Calculated properties

| formula | case | theory | remark | IR intensity per cell summed over both in-plane directions [km/mol] |
|---|---|---|---|---|
| α-cristobalite SiO2(101) surface with 4.9 single silanol groups per nm² | band of the bend of OH bonded to Si (mixed with the Si-O stretch of OH bonded to Si; motion of the slab's own bonds; 5 modes per cell) at the reacting site after the step O-MoOCl3* + NH3 → O-MoOCl2(NH2)* + HCl (earlier: MoOCl4 binds at O-H and loses Cl as HCl), slab model with a cell area of 1.6 nm² | DFT (PBEsol) | not checked against measurements; the product may have lower forms; rough, from few k-points | 430 |